compound  space group  system  method  calculated smallest direct gap [eV]  measured
Sr2HgO2Cl2  C2/m  +1% biaxial strain in the (001) plane, other dimensions held  r2SCAN meta-GGA  4.293  -
Rb2AsAgCl6  No. 225  -  vdW-DF-cx  2.262  -
BaAgO4  P-1  -  DD-r2SCANH  2.652  -
Ga5InP6  No. 146  -  GGA-PBEsol  1.172  -
Ag2KRbSe2  No. 164  -  DFT-LDA  0.252  -
dreyerite (VBiO4)  -  +2.25% biaxial strain in the (001) plane  r2SCAN meta-GGA  3.077  -
ordered CdS0.5Se0.5  No. 160  -  HSE06 hybrid DFT  1.652  -
zinc-blende CdS  No. 216  -  DD-PBE0  2.100  band gap 2.5 eV (cubic, direct)